MGGAC gives V2PdSi2 (P4/mbm) (-2.25% biaxial strain in the (001) plane, other dimensions held) a density of states within about 0.2 eV of the Fermi level of 0.800 states/eV per atom.

DFT-r2SCAN predicts that ordered Mo₀.₅W₀.₅Ge₂ (F222, orthorhombic) has a density of states within about 0.2 eV of the Fermi level of 0.393 states/eV per atom.

optB86b-vdW predicts that TaPt₆Sb (P4/mmm, tetragonal) has a density of states within about 0.2 eV of the Fermi level of 0.749 states/eV per atom.

DFT-r2SCAN gives Gd₃Pt₂AuIn₃ (P6̄2m, hexagonal) (on the lattice of La3Pt2AuIn3) a density of states within about 0.2 eV of the Fermi level of 0.593 states/eV per atom, a spin polarisation near the Fermi level of -10.32 % and a largest spin moment on one atom of 7.200 μB.

DFT-HSE06 gives LuAuPd₄ (F4̄3m, cubic) a density of states within about 0.2 eV of the Fermi level of 0.442 states/eV per atom.

r2SCAN+SOC predicts that Cr₇Ge (Pm3̄, cubic) (+1% biaxial strain in the (111) plane) has a density of states within about 0.2 eV of the Fermi level of 0.764 states/eV per atom.

DFT-PBEsol predicts that Nb2N (P42/mnm) has a density of states within about 0.2 eV of the Fermi level of 0.711 states/eV per atom.

DFT (LDA) predicts that Pd3Al (P63/mmc) has a density of states within about 0.2 eV of the Fermi level of 0.835 states/eV per atom.

DFT-PBEsol gives Mo₄Se₃ (R3̄m, rhombohedral) a density of states within about 0.2 eV of the Fermi level of 0.613 states/eV per atom.

DFT-PBEsol predicts that AlNb₃ (Immm, orthorhombic) has a density of states within about 0.2 eV of the Fermi level of 0.999 states/eV per atom and a mean Fermi velocity of 3.267 10⁵ m/s.

rSCAN gives BaIrGeO₆ (P312, trigonal) (+1% biaxial strain in the (0001) plane) a density of states within about 0.2 eV of the Fermi level of 0.888 states/eV per atom and a largest spin moment on one atom of 0.000 μB.

SCAN predicts that SrRh2SiGe (I4mm) has a density of states within about 0.2 eV of the Fermi level of 0.274 states/eV per atom.

rMS-RPBEl predicts that Ti₇InN₂ (Fm3̄m, cubic) has a density of states within about 0.2 eV of the Fermi level of 1.062 states/eV per atom.

TM gives HfNbCGe (P3̄m1, trigonal) a density of states within about 0.2 eV of the Fermi level of 0.375 states/eV per atom.

DFT-PBEsol predicts that Au₅Zn₃ (P4/mmm, tetragonal) has a density of states within about 0.2 eV of the Fermi level of 0.237 states/eV per atom.

DFT-PBEsol gives GdRu₂GeC (Cmcm, orthorhombic) a density of states within about 0.2 eV of the Fermi level of 0.561 states/eV per atom, a spin polarisation near the Fermi level of -2.26 % and a largest spin moment on one atom of 6.889 μB.

DFT-HSE06 gives SrRuO₃ (P6₃mc, hexagonal) (at 5 GPa) a density of states within about 0.2 eV of the Fermi level of 0.460 states/eV per atom.

LAK predicts that ZrNbO4 (R-3m) (+2% uniaxial strain along [0001]) has a density of states within about 0.2 eV of the Fermi level of 1.062 states/eV per atom.

DFT-r2SCAN gives TaAl2 (P6422) a density of states within about 0.2 eV of the Fermi level of 0.580 states/eV per atom.

DFT-r2SCAN gives Ti₂Tl₃ (Fdd2, orthorhombic) (+3.6% shear strain between [001] and [010]) a density of states within about 0.2 eV of the Fermi level of 0.652 states/eV per atom, an energy relative to the unstrained cell of 2.980 meV/atom and a shear stress of 1.220 GPa.

DFT (LDA) gives CdSiSe (P3m1) (at 1 GPa) a density of states within about 0.2 eV of the Fermi level of 0.336 states/eV per atom and a mean Fermi velocity of 7.978 10⁵ m/s.

optB88-vdW predicts that MoVS2Se2 (P-6m2) has a density of states within about 0.2 eV of the Fermi level of 0.388 states/eV per atom, a spin polarisation near the Fermi level of -46.92 % and a largest spin moment on one atom of 0.698 μB.

rSCAN gives Ge₂SiC (R3̄m, rhombohedral) (at 2 GPa) a density of states within about 0.2 eV of the Fermi level of 0.195 states/eV per atom.

vdW-DF2 gives MnFe₃Al₂ (Cmmm, orthorhombic) (at 4 GPa) a density of states within about 0.2 eV of the Fermi level of 0.956 states/eV per atom, a spin polarisation near the Fermi level of 40.04 % and a largest spin moment on one atom of 1.430 μB.

DFT-PBEsol gives ordered Hf₀.₄Zr₀.₆N (I4/mmm, tetragonal) a density of states within about 0.2 eV of the Fermi level of 0.317 states/eV per atom.

HSE12 predicts that ZrNbGe (P4/nmm) has a density of states within about 0.2 eV of the Fermi level of 0.290 states/eV per atom.

DFT-PBEsol gives Fe5CoNi2 (I4/mmm) (+2% biaxial strain in the (001) plane, other dimensions held) a density of states within about 0.2 eV of the Fermi level of 0.861 states/eV per atom, a spin polarisation near the Fermi level of -46.32 %, a largest spin moment on one atom of 2.614 μB and a mean in-plane stress, positive in tension of 7.981 GPa.

DFT-r2SCAN predicts that Ti₈Cr (I4/mmm, tetragonal) has a density of states within about 0.2 eV of the Fermi level of 1.736 states/eV per atom.

WC predicts that Fe₅CoNi (Cm, monoclinic) (-4.5% biaxial strain in the (100) plane) has a density of states within about 0.2 eV of the Fermi level of 1.000 states/eV per atom, a spin polarisation near the Fermi level of -50.43 % and a largest spin moment on one atom of 2.606 μB.

LDA (VWN) gives CdAu₂Ga (P6₃/mmc, hexagonal) a density of states within about 0.2 eV of the Fermi level of 0.204 states/eV per atom.

DFT-HSE06 predicts that Zn₆Si₂NF (Fm3̄m, cubic) has a density of states within about 0.2 eV of the Fermi level of 0.190 states/eV per atom.

r2SCAN+D3(BJ) predicts that Hf2SSe3 (Fmm2) has a density of states within about 0.2 eV of the Fermi level of 0.445 states/eV per atom.